Calculations on palladium monosilicide deposited on silicon(001), with Ag segregation with r2SCAN with HSE06 band edges (remark: this method failed its lab check) yield an n-type Schottky barrier height of 0.59 eV and a p-type Schottky barrier height of 0.53 eV.
With r2SCAN with HSE06 band edges, we obtain for Hf2Ga3 on Si(110) (remark: this method failed its lab check) an n-type Schottky barrier height of 0.43 eV and a p-type Schottky barrier height of 0.69 eV.
Calculations on single-layer MoSSe (S side down) contacted by iridium(100) with r2SCAN+rVV10 with HSE06 band edges (remark: this method failed a lab check: a barrier's change between two contacts, against spectra) yield an n-type Schottky barrier height of 0.742 eV and a p-type Schottky barrier height of 1.205 eV.
With r2SCAN with HSE06 band edges, we obtain for ScNiGa2 deposited on O-terminated diamond(001) (remark: this method failed its lab check) an n-type Schottky barrier height of 3.46 eV and a p-type Schottky barrier height of 1.84 eV.
Calculations on the hexagonal tantalum disilicide (10-10)/cubic iridium triphosphide (110) interface with r2SCAN+rVV10 with HSE06 band edges (remark: this method failed a lab check: a barrier's change between two metals on one substrate) yield an n-type Schottky barrier height of 1.06 eV and a p-type Schottky barrier height of -0.36 eV.
With r2SCAN with HSE06 band edges, we obtain for hafnium carbide deposited on 6H-SiC(000-1) (remark: this method failed its lab check) an n-type Schottky barrier height of -0.05 eV and a p-type Schottky barrier height of 2.96 eV.
Calculations on tantalum disulfide deposited on zinc oxide (0001) with r2SCAN with HSE06 band edges (remark: this method failed its lab check) yield an n-type Schottky barrier height of -0.42 eV and a p-type Schottky barrier height of 2.92 eV.
Calculations on zirconium digermanide deposited on gallium arsenide (110) with r2SCAN with HSE06 band edges (remark: this method failed a lab check: a barrier's change between two contacts on one III–V crystal; this method failed a lab check: a barrier's change between two nitrides or other such compounds on Si or Ge) yield an n-type Schottky barrier height of 0.30 eV and a p-type Schottky barrier height of 0.93 eV.
With r2SCAN with HSE06 band edges, we obtain for titanium digermanide deposited on InGaAs2(110) (remark: this method failed a lab check: a barrier's change between two contacts on one III–V crystal; this method failed a lab check: a barrier's change between two nitrides or other such compounds on Si or Ge) an n-type Schottky barrier height of 0.00 eV and a p-type Schottky barrier height of 0.51 eV.
Calculations on ZrAg deposited on AlGaN2(10-10) with r2SCAN with HSE06 band edges (remark: this method failed its lab check) yield an n-type Schottky barrier height of 0.92 eV and a p-type Schottky barrier height of 3.26 eV.
With r2SCAN+rVV10 with HSE06 band edges, we obtain for an aluminum(001)/magnesium fluoride (100) stack an n-type Schottky barrier height of 2.61 eV.
Calculations on the cubic MgCu2(100)/monoclinic zinc diarsenide (100) interface with r2SCAN+rVV10 with HSE06 band edges (remark: this method failed a lab check: a barrier's change between two metals on one substrate) yield an n-type Schottky barrier height of 0.44 eV and a p-type Schottky barrier height of 0.44 eV.
With r2SCAN+rVV10 with HSE06 band edges, we obtain for the hexagonal NbAu2(11-20)/trigonal selenium(10-10) interface (remark: this method failed a lab check: a barrier's change between two metals on one substrate) an n-type Schottky barrier height of 1.19 eV and a p-type Schottky barrier height of 0.39 eV.
With r2SCAN with HSE06 band edges, we obtain for V4As3 deposited on InGaP2(110) (remark: this method failed its lab check) an n-type Schottky barrier height of 0.85 eV and a p-type Schottky barrier height of 0.89 eV.
With r2SCAN+rVV10 with HSE06 band edges, we obtain for P63/mmc Ti2AlC(0001) on Cmc21 Si2N2O(110) (remark: this method failed a lab check: a barrier's change between two metals on one substrate) an n-type Schottky barrier height of 2.81 eV and a p-type Schottky barrier height of 3.84 eV.
With r2SCAN with HSE06 band edges, we obtain for Zr3Si2 deposited on silicon(111), with Al segregation (remark: this method failed its lab check) an n-type Schottky barrier height of 0.19 eV and a p-type Schottky barrier height of 0.93 eV.
Calculations on a ruthenium(0001)/BaO-terminated barium titanate (001) stack with r2SCAN+rVV10 with HSE06 band edges yield an n-type Schottky barrier height of 2.35 eV.
Calculations on the Hf0.6La0.4O1.8/single-layer molybdenum ditelluride interface with r2SCAN with hybrid band edges (remark: a learned potential made the glass; this method failed its lab check) yield an electron injection barrier of 2.554 eV and a hole injection barrier of 1.907 eV.
Calculations on monolayer α-In2Se3 (octahedral In down) on NiSi2(111) with r2SCAN+rVV10 with HSE06 band edges (remark: the sheet didn't stay whole; this method failed a lab check: a barrier's change between two contacts, against spectra) yield an n-type Schottky barrier height of -0.368 eV and a p-type Schottky barrier height of 1.906 eV.
Calculations on the Hf0.6Al0.4O1.31N0.33/4H-SiC interface with r2SCAN with hybrid band edges (remark: a learned potential made the glass; this method failed a lab check: barrier for electrons) yield an electron injection barrier of 0.653 eV.
Calculations on CrB on ZnTe(110) with r2SCAN with HSE06 band edges (remark: this method failed its lab check) yield an n-type Schottky barrier height of 0.51 eV and a p-type Schottky barrier height of 1.45 eV.
With r2SCAN with HSE06 band edges, we obtain for tungsten disilicide deposited on silicon(001), with Ba segregation (remark: this method failed its lab check) an n-type Schottky barrier height of 0.36 eV and a p-type Schottky barrier height of 0.76 eV.
Calculations on Ca2In deposited on 6H-SiC(0001) with r2SCAN with HSE06 band edges (remark: this method failed its lab check) yield an n-type Schottky barrier height of 0.84 eV and a p-type Schottky barrier height of 2.07 eV.
With r2SCAN with HSE06 band edges, we obtain for YRh deposited on germanium(001) (remark: this method failed its lab check) an n-type Schottky barrier height of 0.35 eV and a p-type Schottky barrier height of 0.31 eV.
Calculations on HfZn2 deposited on aluminum nitride (000-1) with r2SCAN with HSE06 band edges (remark: this method failed its lab check) yield an n-type Schottky barrier height of 2.97 eV and a p-type Schottky barrier height of 2.64 eV.
Calculations on Ru2Si on N-terminated diamond(001) with r2SCAN with HSE06 band edges (remark: this method failed its lab check) yield an n-type Schottky barrier height of 2.79 eV and a p-type Schottky barrier height of 2.50 eV.
Calculations on the hexagonal molybdenum monocarbide (11-20)/hexagonal molybdenum diselenide (0001) interface with r2SCAN+rVV10 with HSE06 band edges (remark: this method failed a lab check: a barrier's change between two metals on one substrate) yield an n-type Schottky barrier height of 0.40 eV and a p-type Schottky barrier height of 1.00 eV.
With r2SCAN with hybrid band edges, we obtain for amorphous Ba0.6Y0.4O1.2 on SiGe3 (remark: a learned potential made the glass; this method failed its lab check) an electron injection barrier of 1.89 eV and a hole injection barrier of 1.717 eV.
Calculations on the orthorhombic nickel diantimonide (101)/rhombohedral rubidium iodate (11-20) interface with r2SCAN+rVV10 with HSE06 band edges (remark: this method failed a lab check: a barrier's change between two metals on one substrate) yield an n-type Schottky barrier height of 1.46 eV and a p-type Schottky barrier height of 2.12 eV.
With r2SCAN with hybrid band edges, we obtain for the Sc0.9La0.1O0.91N0.39/gallium nitride interface (remark: a learned potential made the glass; this method failed a lab check: barrier for electrons) an electron injection barrier of 1.074 eV.
With r2SCAN with hybrid band edges, we obtain for the Zr0.7La0.3O1.13N0.48/4H-SiC interface (remark: a learned potential made the glass; this method failed a lab check: barrier for electrons) an electron injection barrier of -0.39 eV.
Calculations on RuAl(110) on Ta2O5(111) (B-type pentoxide structure) with r2SCAN+rVV10 with HSE06 band edges yield an n-type Schottky barrier height of 1.16 eV.